Q: What does r²SCAN give for Ir$_{4}$YNa (F$\bar{4}$3m)?
A: The density ρ is 14.08 g/cc, the ΔE vs. competing phases is 11 meV atom⁻¹, the E$_{coh}$ per atom is 6.05 eV per atom and the density of states at the Fermi level is 0.60 per eV per atom.

Q: What does r²SCAN give for Sr$_{2}$GeC$_{3}$H$_{2}$ (P$\bar{3}$m1)?
A: The density ρ is 3.54 g/cc, the E$_{coh}$ per atom is 4.74 eV per atom and the density of states at the Fermi level is 0.205 per eV per atom.

Q: What does r²SCAN give for Th$_{2}$S (R$\bar{3}$m)?
A: The density ρ is 9.68 g/cc, the E$_{coh}$ per atom is 6.08 eV per atom and the density of states at the Fermi level is 0.614 per eV per atom.

Task: estimate the PBEsol result for Ga$_{3}$Tc$_{2}$Ge$_{3}$ (P2$_{1}$/c).
Answer: density ρ 7.28 g/cc and density of states at the Fermi level 0.33 per eV per atom

Task: estimate the r²SCAN+rVV10 result for BiSF (P2$_{1}$2$_{1}$2$_{1}$).
Answer: density ρ 7.52 g/cc and E$_{coh}$ per atom 3.55 eV per atom

Q: What does r²SCAN+rVV10 give for SnSb$_{2}$Te$_{3}$I$_{2}$ (R$\bar{3}$m)?
A: The density ρ is 5.80 g/cc, the ΔE vs. competing phases is 7 meV atom⁻¹ and the E$_{coh}$ per atom is 2.70 eV per atom.

Experiment gives TeI (β, C2/m) a density of 5.57 g/cm³ (single crystal, observed density, direct density measurement).
Q: What does optB86b-vdW give for tellurium(I) iodide (Cm)?
A: The density ρ is 5.74 g/cc.

Q: What does r²SCAN+rVV10 give for AcCs$_{5}$Te$_{8}$ (I$\bar{4}$)?
A: The density ρ is 4.73 g/cc, the ΔE vs. competing phases is 63 meV atom⁻¹ and the E$_{coh}$ per atom is 3.09 eV per atom.

Task: estimate the r²SCAN+rVV10 result for NbSe$_{2}$Br$_{2}$ (C2/m).
Answer: density ρ 5.30 g/cc, ΔE vs. competing phases -18 meV atom⁻¹ and E$_{coh}$ per atom 3.93 eV per atom

Q: What does r²SCAN+rVV10 give for caesium tetrafluorobromate (Immm)?
A: The density ρ is 4.27 g/cc, the ΔE vs. competing phases is -74 meV atom⁻¹ and the E$_{coh}$ per atom is 2.77 eV per atom.

Task: estimate the r²SCAN+rVV10 result for SnNaAs (P6$_{3}$mc).
Answer: density ρ 4.47 g/cc, ΔE vs. competing phases -23 meV atom⁻¹ and E$_{coh}$ per atom 2.97 eV per atom

When AlNaSiO4 (nepheline, P63) is measured, the density is 2.63 g/cm³.
Q: What does r²SCAN+rVV10 give for AlNaSiO$_{4}$ (P1)?
A: The density ρ is 2.47 g/cc, the ΔE vs. competing phases is 23 meV atom⁻¹ and the E$_{coh}$ per atom is 5.99 eV per atom.